- O-covered Mo(110) (0.50 ML, threefold sites, 2×1), Si atom (bonded to 3 H, and to 2 Mo of the surface) of intact adsorbed Si2H6, coverage 0.89 × 10¹⁴ cm⁻²: r2SCAN ΔSCF on r2SCAN+rVV10 geometries (remark: not checked against measurements; partly dissociated, with a bond stretched by over 18%) Si 2p3/2 XPS chemical shift vs. Si bonded to 3 H and Si in Si2H6 vapor with the adsorbate-free substrate's work function added -2.10 eV, initial-state Si 2p3/2 CLS vs Si bonded to 3 H and Si in Si2H6(g), with the adsorbate-free surface work function Φ added 0.88 eV, core-hole screening contribution to the Si 2p3/2 XPS shift from Si coordinated to 3 H and Si in Si2H6 vapor with the pre-adsorption surface work function added -2.98 eV
- hydroxyl-covered (0001) face of alpha-Al2O3 bearing 15.3 bridged OH groups per square nanometre, Si atom (in Cl5Si2; bonded to 3 Cl and Si) of the adsorbed product of the step O-H* + Si2Cl6 → O-Si(SiCl3)Cl2* + HCl (SiCl3 = trichlorosilyl), coverage 0.73 × 10¹⁴ cm⁻²: HSE06 ΔSCF on r2SCAN+rVV10 geometries (remark: not checked against measurements; the product may have lower forms) chemical shift ΔEb of the silicon 2p3/2 binding energy relative to silicon bonded to 3 chlorine atoms and to silicon in Si2Cl6 vapour -3.26 eV
- clean NiAl(110) surface, Si atom (in Cl5Si2; bonded to 3 Cl and Si) of reacted Si2Cl6 (split into Cl5Si2 (on Ni) and Cl (on Al and Ni)), coverage 1.08 × 10¹⁴ cm⁻²: PBEsol ΔSCF on r2SCAN+rVV10 geometries (remark: not checked against measurements; other products may be lower) Si 2p3/2 XPS chemical shift vs. Si bonded to 3 Cl and Si in Si2Cl6 vapor with the adsorbate-free substrate's work function added -2.14 eV
- α-cristobalite SiO2(101) with 4.9 single silanols per nm², Si atom (in Cl3H2HfO3Si; bonded to 3 O, and to O of the surface) of the adsorbed product of the step Si-O-H* + HfCl4 → Si-O-HfCl3* + HCl (earlier: SiCl4 binds at O-H and loses Cl as HCl, then H2O replaces the grafted group's Cl with OH, releasing HCl (three times)), coverage 0.61 per nm²: PBEsol ΔSCF on r2SCAN+rVV10 geometries (remark: not checked against measurements; the product may have lower forms) Si 2p3/2 CLS relative to Si coordinated to 4 Cl in an isolated SiCl4 molecule -1.94 eV
- bare W(110) surface, Si atom (in C6H15NSi; bonded to 2 H and N, and to 3 W of the surface) of reacted SiH3(NiPr2) (split into C6H16NSi (on W) and H (on W)), coverage 0.88 × 10¹⁴ cm⁻²: PBEsol ΔSCF on r2SCAN+rVV10 geometries (remark: not checked against measurements; other products may be lower) chemical shift of the silicon 2p3/2 binding energy relative to silicon bound to 3 H and N in SiH3(NiPr2) vapour, after adding the work function that the surface has before adsorption -1.06 eV
- clean RuAl(110) surface, Si atom (bonded to 3 Cl and Si; one of 2 alike) of intact adsorbed Si2Cl6, coverage 1.00 × 10¹⁴ cm⁻²: r2SCAN ΔSCF on r2SCAN+rVV10 geometries (remark: not checked against measurements; at best metastable, as a reacted form is lower) Si 2p3/2 XPS chemical shift vs. Si bonded to 3 Cl and Si in Si2Cl6 vapor with the adsorbate-free substrate's work function added -1.69 eV, initial-state Si 2p3/2 CLS vs Si bonded to 3 Cl and Si in Si2Cl6(g), with the adsorbate-free surface work function Φ added 1.02 eV, core-hole screening contribution to the Si 2p3/2 XPS shift from Si coordinated to 3 Cl and Si in Si2Cl6 vapor with the pre-adsorption surface work function added -2.71 eV
- hydroxylated m-HfO2(-111) with terminal and bridging OH coverages of 2.3 and 2.3 nm⁻², Si atom (bonded to 3 H and Si) of intact adsorbed Si2H6, coverage 0.76 × 10¹⁴ cm⁻²: PBEsol ΔSCF on r2SCAN+rVV10 geometries (remark: not checked against measurements) chemical shift ΔEb of the silicon 2p3/2 binding energy relative to silicon bonded to 3 hydrogen atoms and to silicon in Si2H6 vapour -1.88 eV
- Ru(0001) with one hcp-bound O atom per four top-layer Ru atoms (2×2 periodicity), Si atom (bonded to 2 H and 2 Cl) of intact adsorbed SiH2Cl2, coverage 0.99 × 10¹⁴ cm⁻²: r2SCAN ΔSCF on r2SCAN+rVV10 geometries (remark: not checked against measurements; at best metastable, as a reacted form is lower) Si 2p3/2 XPS chemical shift vs. Si bonded to 2 H and 2 Cl in SiH2Cl2 vapor with the adsorbate-free surface's work function added -1.64 eV, Si 2p3/2 core-level shift excluding final-state screening (vs. Si coordinated to 2 H and 2 Cl in SiH2Cl2 gas, adsorbate-free substrate work function added) 0.69 eV, final-state (screening) part of the Si 2p3/2 shift (relative to Si bonded to 2 H and 2 Cl in gaseous SiH2Cl2, after adding the adsorbate-free surface's work function) -2.33 eV